Q: What does rev-vdW-DF2 give for P absorbed interstitially just beneath the CoSi2(110) surface with Co/Si termination (areal phosphorus concentration 1.2 nm⁻², lowest-energy configuration with the atom 2.15–4.3 Å below the surface)?
A: The lowest of three vibrational eigenfrequencies with only the P atom free to move is 297 cm⁻¹, the vibrational wavenumber of P in the frozen host (intermediate mode of three) is 357 cm⁻¹ and the frozen-host frequency of the hardest of the three vibrational modes of the phosphorus atom is 370 cm⁻¹.